Calculated properties

When trigonal BiO2Y2 (No. 164) is calculated with r²SCAN, the formation energy is -2.8 eV/atom.
We ran r²SCAN+rVV10 on tetragonal Ba2LiScSi2 (No. 115) and found that its formation energy is -0.5 eV/atom.
When PrOsSi (Pnma) is calculated with r²SCAN, the formation energy is -0.5 eV/atom.
We ran r²SCAN on TiZnGa2 (P42/mmc) and found that its formation energy is -0.4 eV/atom.
We ran r²SCAN on NaHf2SnB3 (P-6m2) and found that its formation energy is -0.7 eV/atom.
When tetragonal NbS (No. 129) is calculated with r²SCAN+rVV10, the formation energy is -1.0 eV/atom.
When CsGaCl4 (Pnma) is calculated with r²SCAN+rVV10, the formation energy is -1.8 eV/atom.
We ran r²SCAN on rhombohedral Ga10Ni3Pt2 (No. 166) and found that its formation energy is -0.4 eV/atom.
We ran r²SCAN on triclinic Al17Ca47Sc2 (No. 1) and found that its formation energy is -0.1 eV/atom.
When orthorhombic Ca2LaO7Ru2 (No. 36) is calculated with r²SCAN+rVV10, the formation energy is -2.4 eV/atom.
We ran vdW-DF3-opt2 on K2Mo3S13 (P31m) and found that its formation energy is -0.6 eV/atom.
We ran r²SCAN on trigonal Au2C2Ir2Ti3 (No. 164) and found that its formation energy is -0.6 eV/atom.
When tetragonal Lu2N8Y2Zr3 (No. 92) is calculated with HSE06, the formation energy is -1.7 eV/atom.
We ran r²SCAN0 on triclinic Al7Er8MnO24 (No. 2) and found that its formation energy is -3.7 eV/atom.
When rhombohedral Cs3KO4STe (No. 160) is calculated with HSE06, the formation energy is -1.7 eV/atom.
When rhombohedral CrGeTe3 (No. 148) is calculated with r²SCAN+rVV10, the formation energy is -0.3 eV/atom.
We ran r²SCAN on monoclinic GeSc6Se5 (No. 12) and found that its formation energy is -1.7 eV/atom.
When rhombohedral AlCrO3 (No. 155) is calculated with r²SCAN, the formation energy is -2.8 eV/atom.
When rhombohedral Bi2In11Se16 (No. 166) is calculated with r²SCAN+rVV10, the formation energy is -0.6 eV/atom.
We ran r²SCAN on monoclinic LaRu4Th3 (No. 11) and found that its formation energy is -0.4 eV/atom.
We ran r²SCAN+rVV10 on triclinic CdCON2H4Cl2 (No. 2) and found that its formation energy is -0.8 eV/atom.
When triclinic LiO21SV5Zn5 (No. 1) (no spin) is calculated with r²SCANh, the formation energy is -2.2 eV/atom.
We ran r²SCAN+rVV10 on orthorhombic BiRh2Sb (No. 31) and found that its formation energy is -0.4 eV/atom.
When hexagonal KO5Sc3 (No. 187) is calculated with r²SCAN, the formation energy is -3.4 eV/atom.
When Ac3CBi (Pnma) is calculated with r²SCAN, the formation energy is -0.5 eV/atom.
We ran r²SCAN on Cd3Ga2Te2O12 (I41/acd) and found that its formation energy is -1.4 eV/atom.
We ran r²SCAN on trigonal AsPt3Se5 (No. 157) and found that its formation energy is -0.4 eV/atom.
We ran HSE06 on Cs(H2S)(SeH) (Cm) and found that its formation energy is -0.5 eV/atom.
When orthorhombic Nd2Ni2Sn (No. 71) is calculated with r²SCAN, the formation energy is -0.5 eV/atom.
We ran r²SCAN on Ba4Zn3Ge20 (Pm-3n) and found that its formation energy is -0.3 eV/atom.
We ran r²SCAN on cubic BiRuS (No. 198) and found that its formation energy is -0.2 eV/atom.
We ran r²SCAN on monoclinic KMnO8W2 (No. 15) and found that its formation energy is -2.3 eV/atom.